First-principles data

## ScPd4Zn3 in R-3m
r²SCAN results
average Sc Bader charge: 1.64 e
average Pd Bader charge: -0.69 e
average Zn Bader charge: 0.37 e

## TiTaRh in Cmcm
r²SCAN results
remark: metallic, and in good metals electrons carry most of the heat
B/G: 2.70
longitudinal wave speed c_L: 5.13 km/s
shear-wave speed c_s: 2.55 km/s
average speed of sound: 2.87 km/s
characteristic Debye temperature Θ: 340 K
minimum phonon thermal conductivity: 0.90 W/m·K